Formula	Symmetry	Case	Theory	Remark	Result
amorphous Al2O3 with 7.2 OH per nm²	-	reaction O-H* + ZnEt2 → O-ZnEt* + C2H6 (ZnEt2 = diethylzinc), 1.11 nm² cell, gas at 10 Pa	transition-state theory on ωB97M-V//r2SCAN+rVV10	r2SCAN+rVV10 missed its lab check on sticking probabilities; one patch of a glass that a learned potential made; the slab has a lower form	Arrhenius activation energy of the reaction from the adsorbed state at 250 °C 0.50 eV; decadic logarithm of the rate coefficient in s⁻¹ for reaction out of the adsorbed state at 250 °C 7.2; log k<sub>b</sub> (base 10, backward reaction, s⁻¹) at 250 °C -4.4; base-10 logarithm of the reactive sticking coefficient, 250 °C -0.2
reaction MoH(Cp)* → Mo(Cp)* + H* on Mo(111)	-	-	optB88-vdW//rev-vdW-DF2	the same calculation in rev-vdW-DF2 missed its lab check	intrinsic activation energy of the surface step, from the adsorbed reactant 0.12 eV
gaseous FeCl2(CO)3	-	name: tricarbonyldichloroiron	ωB97X-D3(BJ)	a ground state's spin is unsure	zero-point energy correction 0.617 eV
the aqueous cleavage of the Si-Ge bond of SiHF2-GeH3 (a cluster model of SiGe) by HF2⁻	-	3 further explicit waters, etchant at 1 mol/L, associative path	ωB97M-V/C-PCM//B3LYP-D4	this method missed its lab check; in ωB97M-V/SMD it lies below a neighboring minimum, so is no barrier from that side	relative Gibbs energy of TS1 (Si-F formation, 25 °C, separated reactants taken as zero) 22.3 kJ mol⁻¹; G<sub>rel</sub> of the 4th TS (H transfer, 25 °C, zero at separated reactants) -9.8 kJ mol⁻¹
ZrO<sub>2</sub> (amorphous)	-	reaction Zr-O + NH3 → Zr-NH2 + H-O of one molecule with one Zr-O bond, at one 2.18 Å bond picked for a low product, with the attacked Zr bonded to 6 O, and the leaving O to 4 Zr at angles of 100°, 103° and 106° to the bond	transition-state theory on r2SCAN+rVV10	not checked against measurements; a learned potential made the glass; other bonds change too; the search is unsure in glasses with a metal; the attacked bond doesn't fully break; no tunnelling or back reaction	intrinsic rate constant at 400 °C with the molecule in place at the bond (log10 of the value in s⁻¹) 0.7; log10 of the rate in s⁻¹, normalized per bond, at the equilibrium gas loading for 1 bar and 400 °C -7.2; intrinsic rate constant at 900 °C with the molecule in place at the bond (log10 of the value in s⁻¹) 5.9; log10 of the rate in s⁻¹, normalized per bond, at the equilibrium gas loading for 1 bar and 900 °C -1.9
pseudomorphic In0.5Al0.5As on In0.5Ga0.5As(001)	-	As atom (bonded to 1 Al at 2.48 Å, 1 Ga at 2.49 Å and 2 In at 2.62 Å; 0.7 Å into the In0.5Ga0.5As from the interface) in a stack	HSE06	one small model of the interface; the alloy is an ordered stand-in	q_As (IAO, ground state) -0.23 e
InGaZnO<sub>4</sub> quenched into the amorphous state at 3 K ps⁻¹	-	O atom (bonded to 2 In, 1 Ga and 1 Zn; 3.02 Å from the defect) at an O vacancy holding one H (charge +1; as H on metal; the missing O was bonded to 2 In and 1 Ga; nearest metals Ga at 1.9 Å, In at 2.0 Å, In at 2.4 Å, Ga at 3.3 Å and Zn at 3.4 Å)	LAK on r2SCAN geometries	such values missed their lab check; a learned potential made the glass	electric quadrupole coupling constant C_Q of the O-17 nucleus -2.50 MHz
ionization of [WO(OH)(H2O)4]²⁺ in water to H⁺ and the conjugate base [WO(OH)2(H2O)3]⁺	-	-	PBE0-D3(BJ)/SMD//B3LYP-D4 with 12 explicit outer waters	the same calculation in ωB97M-V/SMD missed its lab check; the method's mean absolute error on like measurements is 2.2 log units	dissociation constant (pKa, 25 °C) -0.4
CaNi2Si2	I4/mmm	r2SCAN structure	r2SCAN	-	v<sub>F</sub> (Fermi-surface average) 5.84 ×10⁵ m/s
monoclinic B<sub>4</sub>C	Cm	S<sub>C</sub>, site 2a, first coordination shell 6 × B, average site–B distance 1.74 Å	DD-RSH-CAM	-	S–B nearest-neighbour bond length for charge -2 1.78 Å; displacement of S from the lattice site in charge state -2 0.85 Å
gas-phase reaction AlH2(iPr-amd) → AlH(iPr-amd) + H	-	iPr-amd: N,N'-diisopropylacetamidinate	optB88-vdW//PBE0-D3(BJ)	not checked against measurements	ΔH_298K of reaction 357.1 kJ mol⁻¹
Y on Hf's site near the interface of monoclinic HfO2(001) on amorphous SiO2	-	distance from interface 2 into m-HfO<sub>2</sub>: 0.9 Å, site bonded to 7 oxygen atoms	HSE06	one site in one model; this method missed its lab check	(+1/-1) charge transition level above the VBM of monoclinic HfO<sub>2</sub> 1.50 eV; (+1/-1) CTL below the CBM of m-HfO<sub>2</sub> 4.18 eV; ε(+1/-1) − E<sub>VBM</sub>, a-SiO<sub>2</sub> 2.11 eV; (+1/-1) charge transition level below the CBM of amorphous SiO<sub>2</sub> 5.36 eV